{"compound": "RhH(PF3)2* + H* → Rh(PF3)2* + H2* step on the (111) surface of Rh", "method": "harmonic transition-state theory on RPBE//rev-vdW-DF2", "remark": "a bond is so stretched that an adsorbate may be little more than its pieces; a ligand is bound by another atom than usual; the barrier may be far too high, as the path may not begin at the reactant's lowest pose; no saddle was found on the path", "log10 of the forward rate constant in s⁻¹ at 200 °C, per site at unit coverages": 9.2, "log10 of the forward rate constant in s⁻¹ at 300 °C, per site at unit coverages": 10.1, "log10 of the forward rate constant in s⁻¹ at 400 °C, per site at unit coverages": 10.8}
{"compound": "CH3C(C)CHC(CH)CH3(ads) → CH3C(C)CHC(C)CH3(ads) + H(ads) on the Ru(0001) surface", "method": "harmonic transition-state theory on RPBE//rev-vdW-DF2", "lg(k_fwd/s⁻¹) at 200 °C": 12.2, "lg(k_fwd/s⁻¹) at 300 °C": 12.4, "lg(k_fwd/s⁻¹) at 400 °C": 12.6, "lg(k_rev/s⁻¹) at 300 °C, site-normalised, unit coverages": 8.0}
{"compound": "decomposition of surface-bound Al(N(CH3)2) to an adsorbed aluminum atom and adsorbed N(CH3)2 on the molybdenum (321) surface", "method": "harmonic transition-state theory on rev-vdW-DF2", "remark": "this method missed its lab check on barriers", "lg(k_fwd/s⁻¹) at 200 °C": 8.0, "lg(k_fwd/s⁻¹) at 300 °C": 8.9, "lg(k_fwd/s⁻¹) at 400 °C": 9.6, "lg(k_rev/s⁻¹) at 300 °C, site-normalised, unit coverages": 4.6}
{"compound": "the reaction Ir(EtCp)(cod)* + O* → Ir(cyclo[C(CHCH3)CHCHCHCH])(cod)* + OH* on Ir(111) precovered with 5.0 O per nm²", "system": "1.61 nm² cell, cod: 1,5-cyclooctadiene", "method": "harmonic transition-state theory on rev-vdW-DF2", "remark": "this method missed its lab check on clean surfaces' barriers; may be too fast, as any rise to the separated fragments isn't counted", "log10 of the forward rate constant in s⁻¹ at 200 °C, per site at unit coverages": 3.4, "log10 of the forward rate constant in s⁻¹ at 300 °C, per site at unit coverages": 5.1, "log10 of the forward rate constant in s⁻¹ at 400 °C, per site at unit coverages": 6.3}